Simulation summary

Calculations on neutral antisite Nb on the Ti sublattice (NbTi) in HfTiNbN₃ in I4mm (30-atom cell, μ_i = μ_i(pure element)) with WC (remark: doubtful: it includes the strain energy of another functional's geometry) yield a formation energy of 1.45 eV.
With MACE-MPA-0 (machine-learned potential), we obtain for a neutral O vacancy (VO) in CuO in P4₂/mmc (oxygen-rich, 32 atoms/cell) a formation energy of 2.10 eV.
Calculations on a neutral O self-interstitial (Oᵢ) in zinc-blende ZnO (zinc-rich, 32 atoms/cell) with PBE (remark: doubtful: it includes the strain energy of another functional's geometry) yield a formation energy of 5.25 eV.
Calculations on a neutral C vacancy in Nb2CAs MAX phase in P63/mmc (32-atom cell, from the pure elements) with rSCAN (remark: doubtful: it includes the strain energy of another functional's geometry) yield a formation energy of 1.91 eV.
Calculations on a neutral S vacancy (VS) in WSTe in P6̄m2 (24-atom cell, μ_i = μ_i(pure element)) with PBE (remark: doubtful: it includes the strain energy of another functional's geometry) yield a formation energy of 3.43 eV.
With r²SCAN, we obtain for neutral antisite Sn on the Si sublattice (SnSi) (next to 2 C) in SnSi₃CGe₃ in Pmm2 (32-atom cell, μ_i = μ_i(pure element)) a formation energy of 0.02 eV.
Calculations on neutral antisite Ga on the Mn sublattice (GaMn) in MnGa₄ in Im3̄m (manganese-rich, 30 atoms/cell) with SevenNet-l3i5 (machine-learned potential) yield a formation energy of 2.74 eV.
Calculations on a neutral C vacancy (VC) in wurtzite SiC (carbon-rich, 48 atoms/cell) with LDA (remark: doubtful: it includes the strain energy of another functional's geometry) yield a formation energy of 4.99 eV.
Calculations on a neutral B vacancy (VB) in GaBBi₂ in P3m1 (36-atom cell, μ_i = μ_i(pure element)) with PBEsol (remark: doubtful: it includes the strain energy of another functional's geometry) yield a formation energy of -2.33 eV.
With r²SCAN, we obtain for a neutral Zr vacancy (VZr) in ordered Zr₀.₅Ti₀.₅Si in Pmc2₁ (32-atom cell, μ_i = μ_i(pure element)) a formation energy of 3.77 eV.
Calculations on a neutral O vacancy in LaAgOS in P4/nmm (32-atom cell, from the pure elements) with PW91 (remark: doubtful: it includes the strain energy of another functional's geometry) yield a formation energy of 5.87 eV.
With r²SCAN, we obtain for a neutral Sn self-interstitial (Snᵢ) in AgGaSn₂O₆ in R3 (40-atom cell, μ_i = μ_i(pure element)) (remark: doubtful: it includes the strain energy of another functional's geometry) a formation energy of 3.20 eV.
Calculations on neutral antisite Cu on the Zr sublattice (CuZr) in Zr₃Cu₂Zn in Fd3̄m (24-atom cell, μ_i = μ_i(pure element)) with PBEsol yield a formation energy of 0.55 eV.
With r²SCAN, we obtain for a neutral Fe vacancy (VFe) in FeI₂ in P3̄m1 (iron-rich, 27 atoms/cell) (remark: doubtful: it includes the strain energy of another functional's geometry) a formation energy of -0.42 eV.
Calculations on a neutral C interstitial in CoNi2Si6 in Immm (36-atom cell, from the pure elements) with PBEsol yield a formation energy of 4.02 eV.
With r²SCAN, we obtain for a neutral Ge vacancy (VGe) in Sn₂GeSeTe₂ in P3m1 (24-atom cell, μ_i = μ_i(pure element)) a formation energy of 0.11 eV.